Simulation summary

Crystal  Symmetry  Theory  DOS near E_F (about ±0.2 eV) [states/eV per atom]
HfPtNi₂Si₄  #6  SCAN  0.387